Compound & Symmetry & Method & Result \\
\hline
Ba2PtNpO6 & C2/m & r2SCAN meta-GGA & density-of-states mass of conduction electrons 4.3 m₀; effective density of states at the conduction band edge at 300 K 2.2e+20 cm⁻³; energy of the next same-spin conduction band above the lowest conduction band 0.29 eV; effective mass of a hole (m*$_{h}$) 1.7 m₀; hole density-of-states effective mass 3.9 m₀; effective density of states for holes at T = 300 K 2e+20 cm⁻³ \\
rhombohedral CsMnICl$_{2}$ & R$\bar{3}$m, rhombohedral & r2SCAN+U+rVV10 & volume per atom 33.4 Å³/atom \\